{"compound": "PtAg", "space_group": "P-6m2", "method": "WC", "mean atomic volume [A^3/atom]": 15.8}
{"compound": "hexagonal ordered W0.5Mo0.5Te2", "space_group": "P-6m2, no. 187", "method": "LDA", "remark": "doubtful", "m_h* (harmonic average over directions) [m₀]": 1.297}